Computed values

| Crystal | Symmetry | Case | Method | Remark | Result |
|---|---|---|---|---|---|
| LiZnCl3 | No. 36 | isolated sheet, thickness of 2 layers | HSE03 | - | ionization potential (IP) 8.60 eV |
| Y2RuCo | Fm-3m | - | LDA | - | mean density of states in a window of roughly ±0.2 eV centred on EF 0.588 states/eV per atom; mean magnitude of the group velocity on the Fermi surface 5.207 10⁵ m/s |
| Ti5Cu2Ni | No. 139 | - | WC | doubtful: the average over energy may be far from the value at the Fermi level itself, and can even change the other way | mean density of states in a window of roughly ±0.4 eV centred on EF 1.535 states/eV per atom |
| Ca2IrAgC | No. 123 | neutral carbon-site vacancy (VC), relative to the pure elements, supercell of 30 atoms | r²SCAN+SOC | doubtful: it includes the strain energy of another functional's geometry | energy of formation 1.22 eV |
| Pd2NiTe4(110) | No. 12 | 7.6 Å thick | r²SCAN | - | avg. NN distance rNN 2.574 Å; slab thickness d between the centres of the outermost atoms 6.293 Å; minimum interatomic distance 2.510 Å |
| BaLaFeBiO6 | No. 8 | neutral hydrogen interstitial (H_i), relative to the pure elements, supercell of 30 atoms | PBEsol | - | energy of formation 0.03 eV |
| Na2Sb2SeS3 | No. 6 | - | PBEsol | - | effective mass of electrons 0.21 m_e |
| MnFe4PtNi2(010) | No. 8 | 5.4 Å thick | PBEsol | - | work function 4.32 eV |
| Ti2Co2Cu2GaIn | P-4m2 | - | SOGGA | - | mean density of states in a window of roughly ±0.4 eV centred on EF 0.791 states/eV per atom |
| PtBiAs | No. 198 | - | TPSS | doubtful: it includes the strain energy of another functional's geometry | formation energy -0.29 eV/atom |
| BaCuCrAs2(100) | No. 119 | 4.1 Å thick | HISS | - | highest spin moment of any atom 3.517 μ_B |
| ZrSnPt2S8 | No. 164 | neutral tin on the sulfur site (SnS) (site 2 of 4), relative to the pure elements, supercell of 36 atoms | r²SCAN+D3(BJ) | - | energy of formation 2.20 eV |
| GeSiC2(100) | No. 40 | 10.6 Å thick | HSE06 | - | work function 4.96 eV |
| SrIn5 | No. 216 | silver-for-indium substitution (AgIn) (6-fold site), on 1 of 20 sublattice sites | MS0 | doubtful | mean density of states in a window of roughly ±0.4 eV centred on EF 0.462 states/eV per atom |
| ScHfAu4 | C2/m | (010) surface, 5.3 Å film | r²SCAN | - | mean density of states in a window of roughly ±0.2 eV centred on EF 0.712 states/eV per atom |
| VCr2Mn(110) | No. 216 | 10.0 Å thick | r²SCAN+rVV10 | doubtful: the run may have ended in a false, metastable or unconverged electronic or spin state | magnetic moment per atom 0.88 μ_B/atom |
| Ag2TeI4 | I4/m | - | HSE06 | - | a-axis lattice constant 8.286 Å; length of lattice vector c 7.877 Å |
| Mg5Y(10-10) | No. 155 | 8.0 Å thick | r²SCAN | doubtful: it includes the strain energy of another functional's geometry | surface energy σ 0.85 J/m2 |
| Sc2SbS(11-20) | No. 160 | 5.6 Å thick | r²SCAN+SOC | - | work function 3.85 eV |
| TiNb5Mo6 | No. 71 | neutral molybdenum-site vacancy (VMo) (next to 6 Nb and 2 Ti), relative to the pure elements, supercell of 24 atoms | HSE06 | doubtful: it includes the strain energy of another functional's geometry | energy of formation 3.10 eV |
| CdHgTe2 | No. 156 | thallium-for-mercury substitution (TlHg), on 1 of 9 sublattice sites | PBEsol | doubtful | M_tot per cell 0.500 μ_B; highest spin moment of any atom 0.083 μ_B |
| CaLa4Zn5 | P4/mmm | (110) surface, 10.4 Å film | HSE06 | - | work function 2.97 eV |
| VNb2TaC4 | No. 166 | germanium-for-carbon substitution (Ge_C) (next to 3 Nb and 3 Ta), on 1 of 16 sublattice sites | r²SCAN | - | a-axis lattice constant 3.157 Å; length of lattice vector c 30.80 Å; doped-site bond distance d_avg, averaged over the 6 nearest neighbours 2.443 Å; ΔV_atom/V_atom 3.929 % |
| CsK2AsO4(100) | No. 121 | 15.9 Å thick | HSE03 | - | electron affinity χ 1.75 eV |